According to HISS, Ge substituting for Si in SrIrSi [P213] (1 in 8) has a DOS within ~0.4 eV of E_F of 0.478 states/eV per atom.
In experiments on SrFeO3 (Pm-3m), the ordered moment is 2.7 μB (cubic perovskite, for Fe, 77 K, stoichiometric, helical order). At the r²SCAN level, cubic perovskite SrFeO3 [Pm-3m] shows a DOS within ~0.4 eV of E_F of 0.176 states/eV per atom, a spin polarisation in the vicinity of the Fermi level of 11.57 % and a largest local magnetic moment (spin contribution) of 3.291 μ_B.